First-principles data

ZrSn2Te6 (space group P-31m, No. 162); HSE06; computed energy band gap: 0.00 eV
AlB2P3 (space group P3m1, No. 156); GGA-PBEsol; V/N: 14.2 Å3/atom
CaAg5 (space group F-43m, No. 216); GGA-PBEsol; V/N: 19.2 Å3/atom
IrZn6 (space group Fm-3m, No. 225); TM; near-Fermi-level density of states (DOS, window half-width ≈ 0.2 eV): 0.299 states/eV per atom